Formula, System, Theory, Remark, E(TS) − E(adsorbed reactants) [eV], Energy of the activated complex with the isolated reactants taken as zero [eV], Backward activation energy from the adsorbed product complex [eV]
β-Si3N4(0001) with 6.0 NH2 and 6.0 NH per nm², "reaction N-H* + Al(OiPr)3 → N-Al(OiPr)2* + iPrOH (first ligand exchange), 1.50 nm² cell", RPBE//r2SCAN+rVV10, r2SCAN+rVV10 missed its lab check on barriers, 1.17, 0.61, 0.35